Calculations on BaRh2O6 (space group P-31m) (on the lattice of CaRh2O6) with PBEsol+DMFT yield a maximum long-time d-shell magnetic moment in the paramagnetic phase of 0.124 μB, a largest unscreened (instantaneous) d-shell local moment of 1.443 μB and a m*/m_band of 1.110.

With HISS+SOC, we obtain for rhombohedral Cd4BeTe5 (space group R3m) (ε = +2% along [0001], all other strain components zero) a calculated VBM–CBM gap of 1.6 eV.

Calculations on rhombohedral BaIr2Ni (space group R3m) with MACE-MPA-0 (machine-learned potential) yield a Voigt–Reuss–Hill shear modulus of 31.04 GPa, an E_VRH of 83.28 GPa, a second-order elastic constant C11 of 216.2 GPa, a second-order elastic constant C12 of 99.80 GPa, a second-order elastic constant C13 of 25.61 GPa and a second-order elastic constant C33 of 119.0 GPa.

With PBEsol, we obtain for CaMg2Y3Te3Se3 (space group Cm) an atomic volume of 25 Å^3/atom.

Calculations on monoclinic Sc4S7O (space group Cm) with PBEsol yield a v_L (polycrystal) of 6.469 km s⁻¹, a shear sound speed (polycrystalline) of 3.339 km s⁻¹ and an elastic Debye temperature θ_D of 424.6 K.

Calculations on SrTe (space group F-43m) with r2SCAN yield a formation energy per atom of -1.7 eV per atom.

With r2SCAN, we obtain for cubic Ta3Ir (space group Pm-3n) (in the Mo3Ir lattice) a N(E) within ~0.2 eV of E_F of 0.371 states/eV per atom.

Calculations on cubic Cs2LiAlCl6 (space group Fm-3m) with HSE06 yield a calculated direct gap E_g,dir of 5.364 eV.